Computed values

## diamond cubic silicon [Fd-3m, no. 227], oxygen in an interstitial position next to a substitutional aluminum atom, charge 0, spin 1/2, about Cs symmetry, nucleus: Si with 3 Si at 2.32 to 2.35 Å and 1 Al at 2.39 Å, 4.17 Å from the atom with the most spin, mean of 2 alike
HSE06 results
remark: this charge is never the stable one; probably depends on the cell's size; sensitive to the k-mesh
spin density integrated over the atom's Voronoi cell: 0.032 electrons
s-projected spin magnetization within the atom's PAW sphere: 0.001 electrons
site-projected net spin of p character (PAW sphere): 0.013 electrons
d contribution to the site's PAW-sphere spin magnetisation: 0.001 electrons

## 4H-silicon carbide, boron in an interstitial position, 4H polytype, charge +2, spin 1/2, about C3v symmetry, nucleus: Si with 4 C at 1.87 to 2.02 Å, 3.67 Å from the atom with the most spin, mean of 3 alike
r2SCAN on HSE06 geometries results
spin density integrated over the atom's Voronoi cell: 0.019 electrons